Compound, System, Functional, Shortest bond length O-Zr [Å], Longest bond length O-Zr [Å], Bond length O-Hf (to the adsorbate) [Å]
bare (-111) surface of monoclinic ZrO2, "surface O atom (bonded to 3 Zr, and to Hf of the adsorbate; 0.3 Å below the adsorbate-free surface's top heavy atom) beside intact adsorbed HfCp(NMe2)3, adsorption density 0.75 nm⁻²", r2SCAN+rVV10, 2.25, 2.32, 2.40